Simulation summary

Crystal, System, measured, Theory, Result
indium sulfide, "isolated sheet, double layer, interlayer rotation 180°, S–S eclipsed across the interface", -, HSEsol, ionization potential 7.49 eV
fcc nickel, -, saturation moment per atom = 0.6 μB (bulk value), DFT (PBE), magnetic moment 0.59 μB/atom